Calculated properties

* α-Si3N4 (P31c), Ti on Si's site, on the 6c site with 4 N neighbours at a mean 1.74 Å: r2SCAN (remark: the spin is unsure) unpaired electrons (charge 0) 0.0, unpaired electrons (charge -1) 1, unpaired electrons (charge -2) 2, local moment on the Ti atom (charge -1, in its PAW sphere) 0.83 μB, local moment on the Ti atom (charge -2, in its PAW sphere) 1.40 μB
* H-covered (0001) surface of GaN, reaction NH3(g) + H* → NH2* + H2(g) (exchange with a surface group; the molecule's H atom bonds to the surface group's H atom, and the rest of the molecule stays on the surface) at a surface Ga atom, H on 3 of every 4 surface atoms, 1.05 nm² slab cell: transition-state theory on r2SCAN+rVV10 (remark: not checked against measurements) log10 of the rate of crossing the barrier in s⁻¹ (from the gas at 1 Torr, per free site, 900 °C) 4.9, log10 of the rate of crossing the barrier in s⁻¹ (from the gas at 1 Torr, per free site, 1100 °C) 4.8, log10 of the rate constant of crossing the barrier in s⁻¹ (from the adsorbed state, 700 °C) 5.5, log10 of the rate constant of crossing the barrier in s⁻¹ (from the adsorbed state, 900 °C) 7.0, log10 of the rate constant of crossing the barrier in s⁻¹ (from the adsorbed state, 1100 °C) 8.0
* gas-phase ion-pair formation e⁻ + AlMe(NEtMe) → Al(NEtMe)⁺ + CH3⁻ + e⁻: B2GP-PLYP-D3(BJ)//ωB97X-D3(BJ) (remark: not checked against measurements) thermochemical threshold energy at 0 K 9.39 eV
* gaseous SnCl3(NEt2), name: trichloro(diethylamido)tin: binary-encounter-Bethe (BEB) theory on Hartree-Fock orbitals with an ωB97M-V threshold (remark: not checked against measurements) peak total electron-impact ionization cross section 24.3 Å², electron energy at the peak of the ionization cross section 74 eV
* bare NiSi(010), in the setting Pnma, whose b is the shortest axis, Cl atom (in ClSi; bonded to Si) of reacted SiCl2 (split into ClSi (on Ni and Si) and Cl (on Si)), coverage 0.89 per nm²: r2SCAN+rVV10 (remark: the thin slab distorts; the surface is metastable, as it has a lower form; other products may be lower) bond length Cl-Si 2.07 Å, height above the adsorbate-free surface's top heavy atom 3.3 Å
* iridium (Ir) (Fm-3m), randomly distributed C interstitials, 5.8 defects per 100 lattice sites: PBEsol density of states at the Fermi level 0.96 states/(eV atom)
* non-crystalline In–Ga–Zn oxide with [In]:[Ga]:[Zn] = 1:3:2, In atom (with a share of the trapped electrons; neighbours O at 2.14, 2.20 and 2.23 Å; nearest metal Ga at 2.60 Å; 2.33 Å from the defect) at an O vacancy holding one H (charge -1; as H on metal; the missing O was bonded to 1 In, 1 Ga and 1 Zn; nearest metals Zn at 1.8 Å, In at 2.3 Å, Ga at 2.8 Å, Zn at 3.2 Å and Ga at 3.5 Å): LAK ΔSCF on r2SCAN geometries (remark: not checked against measurements; a learned potential made the glass; metals trap two of the electrons, and in HSE06 such forms are almost never as stable as charge +1; includes a lasting rearrangement of the glass; without the cell's charged background, about 0.2 eV higher per unit of positive charge) core-level In 3d binding-energy shift (relative to its element's mean in the defect-free film) -0.16 eV
* OH/H-terminated Si0.5Ge0.5(100) (OH on Si and H on Ge in each dimer, alternating sides of the row), etch step (*Ge)2(*GeH)Si(OH) + HF(g) + H2O(g) → (*Ge)2(*GeH)SiF + H2O(g) + H2O(g) (HF replacing OH, with H2O as the proton's relay), Si site with initial bond lengths Si-O 1.66 Å and Si-Ge 2.39, 2.39, 2.46 Å, breaking the 1.66 Å bond, 1.22 nm² cell: RPBE//r2SCAN+rVV10 (remark: r2SCAN+rVV10 missed its lab check on barriers; one random arrangement of the alloy; the saddle covers only part of the step) activation barrier (from the adsorbed state) 0.84 eV, transition-state energy (relative to the separated reactants) 0.25 eV, reverse barrier (from the adsorbed products) 0.71 eV, overall barrier (largest rise from any state to a later one, desorption included) 0.84 eV
* the aqueous half-reaction [Fe(OH)(H2O)5]²⁺ + e⁻ ⇌ [Fe(OH)(H2O)5]⁺: r2SCAN-D4/SMD//B3LYP-D4 with 12 explicit outer waters (remark: the method's mean absolute error on like measurements is 0.30 V) standard reduction potential vs SHE 0.09 V
* bare Ru(0001) slab, reaction MoCl5 → MoCl4* + Cl* at a full inhibitor layer of 3-hexyne (bound by hexyne → C6H9* + ½ H2; 3.2 per nm²), 1.57 nm² supercell: r2SCAN+rVV10 (remark: an unconfirmed saddle) reacting Mo-Cl distance at the transition state 2.77 Å, reacting Cl-Ru distance at the transition state 2.93 Å
* S substituting for Ru at the Σ9 (221)[1-10] symmetric tilt grain boundary in CsCl-type RuAl, most stable site, one solute atom per 0.80 nm²: r2SCAN shortest S-Ru distance from the solute 2.30 Å, shortest S-Al distance from the solute 2.36 Å, Bader charge of the S solute -1.15 e, Voronoi volume of the S solute 15.1 Å³
* a shorted capacitor of wurtzite Zn0.67Mg0.33O (0001) between Ir(111) electrodes, 8 cation planes thick, ordered alloy with zigzag chains of the rarer cation, fcc Ir strained to fit the film, abrupt single-domain model: PBEsol with a finer k-mesh on r2SCAN+rVV10 geometries (remark: the same calculation in r2SCAN+rVV10 missed its lab check; a band edge is near the Fermi level in r2SCAN+rVV10, so carriers may spill into the film; includes any change in the interface's bonding) change in the electron barrier on polarization switching (pointing away from the electrode minus toward it) -0.87 eV
* aqueous [PtCl5(OH)]²⁻, octahedral, singlet: B3LYP-D4/C-PCM with no outer waters shortest bond length from Pt to Cl 2.369 Å, longest bond length from Pt to Cl 2.387 Å, bond length from Pt to hydroxide 2.025 Å
* second transition state in the aqueous oxidation of the Si-Ge bond of SiH2(OH)-Ge(GeH3)3 (a cluster model of SiGe) by peracetic acid, 3 further explicit waters, etchant at 1 mol/L, multistep oxidation; at this point: 2 H transfers: B3LYP-D4/C-PCM Si-Ge distance (bond to the leaving group) 2.430 Å, magnitude of the imaginary frequency 482 cm-1
* a free-standing (100) film of 8 cation layers cut from tetragonal (P42/nmc) HfO2, indexed on a 3.6 × 3.6 × 5.2 Å cell, with 3 × (O replaced by NH) on each face per 37 Å² cell: HSE06 on r2SCAN+rVV10 geometries (remark: not checked against measurements; it may have no barrier to the lower form; sensitive to the arrangement of H; only metastable) magnitude of the difference between its faces' vacuum levels 0.01 eV
* bare Pt(111) slab, reaction [C5H6O2]H* + MoCl5 → [C5H6O2]MoCl4* + HCl at a full inhibitor layer of acetylacetone (enol) (bound by Hacac → C5H7O2* + ½ H2; 2.4 per nm²), 1.67 nm² supercell: r2SCAN+rVV10 Bader charge of the reacting O atom at the transition state -1.23 e, Bader charge of the reacting H atom at the transition state 0.43 e, Bader charge of the reacting Mo atom at the transition state 1.91 e, Bader charge of the reacting Cl atom at the transition state -0.42 e